AM05 run on TlNbO₄ (P2/c) finished: calculated minimum direct energy gap = 2.268 eV